{"formula": "Zr2Nb3Si2N3", "sg": "#8", "xc": "PBEsol", "ρ [g cm⁻³]": 6.873, "nearest-neighbor distance averaged over all atoms [Å]": 2.233, "lattice parameter along the a axis [Å]": 10.17, "length of lattice vector b [Å]": 3.163, "lattice constant c [Å]": 9.702, "angle β between the conventional lattice vectors a and c [degrees]": 120.0}
{"formula": "VGe2", "sg": "#180", "case": "(0001) surface, d_slab = 8.8 Å", "xc": "LDA", "net spin moment [Bohr magnetons per atom]": 0.20}
{"formula": "AgCuSn", "case": "(001) surface slab, thickness ≈ 13 Å, In substituted for the outermost Sn", "xc": "r²SCAN", "E_vac − EF [eV]": 4.35}
{"formula": "Ti2Ni2GeSi", "sg": "#31", "xc": "PBE", "N(E) within ~0.4 eV of EF [states/eV per atom]": 0.533}